Simulation summary

Cu at the Σ3 (111)[1-10] symmetric tilt grain boundary in fcc Al (one solute atom per 0.83 nm²) was studied in r2SCAN meta-GGA (remark: this method missed its lab check), where its segregation energy at the most stable site, relative to a substitutional site in bulk Al (negative = favorable segregation) equals 0.01 eV.
Mg at the Al/TiN coincidence phase boundary with (111) planes facing each other and Ti-terminated TiN (solute occupying the most compressed Al site, one per 0.90 nm², surface cells matched 13:12, rotated by 16.1°, TiN strained -1.7% and -1.7%) was studied in r2SCAN meta-GGA (remark: not checked against measurements; an idealized interface, with no sites tried inside the TiN), where its energy change on moving the solute from a substitutional site in bulk Al to the segregation site equals -0.03 eV.
Within r2SCAN meta-GGA, Cu at the coincidence interface of Al(111) with Al2-terminated α-Al2O3(0001) (solute occupying the most compressed Al site, one per 0.83 nm², surface cells matched 3:1, rotated by 30°, Al2O3 strained 2.8% and 2.8%) (remark: not checked against measurements; an idealized interface, with no sites tried inside the Al2O3; the interface's composition is only metastable) is found to have an energy change on moving the solute from a substitutional site in bulk Al to the segregation site of 0.08 eV.